Simulation summary

At the r2SCAN meta-GGA level, Mn13Ge2 (space group P-3m1) shows a formation energy of -0.05 eV/atom.
At the r2SCAN meta-GGA level, magnesium uranium nitride (Mg3UN4) (space group P2/c) shows a cell volume per atom of 11.6 Å³ per atom.
At the r2SCAN meta-GGA level, LiBaCa2 (space group P4mm) shows a formation energy of 0.02 eV/atom.
At the HSE06 hybrid DFT level, lutetium magnesium selenide (Lu2MgSe4) (space group Pnma) shows a computed Eg of 2.38 eV.
At the r2SCAN meta-GGA level, Au2ZnAl intermetallic (space group P4mm) shows a cell volume per atom of 16.4 Å³ per atom.
At the band alignment in G0W0 (on r2SCAN's bands) level, the (001) face of lead tin telluride (PbSnTe2) (space group P4/mmm) shows a G0W0 ionization potential of 4.37 eV and a depth of the G0W0 conduction band minimum below the vacuum level at the most stable surface of 4.07 eV.
According to r2SCAN+rVV10, scheelite-type barium molybdate has an energy gain on self-trapping of an excess electron of 0.83 eV and an energy of the self-trapped electron level below the conduction band edge of 1.86 eV.
At the r2SCAN+rVV10 level, double perovskite Sr2LaBiO6 (11-3) (remark: about 0.8 eV less on a face of like energy) shows an E_vac − E_CBM (semilocal DFT) of 3.24 eV and a VBM depth below vacuum (semi-local functional) of 5.78 eV.